Task: estimate the HSEsol result for CdGe₂O₅(100) surface in P1̄ (9.7 Å thin film).
Answer: calculated band gap 3.35 eV